DFT results

When perovskite SrTiO3 with 2 Nb for Ti and 1 Sr vacancy in 4 formula units (lowest arrangement found, stress-free, space group C2, pseudocubic axes a ≤ b ≤ c) is calculated with PBEsol on r2SCAN+rVV10 geometries (remark: this method missed its lab check), the optical permittivity along a is 6.06, the optical permittivity along b is 5.94 and the optical permittivity along c is 5.80.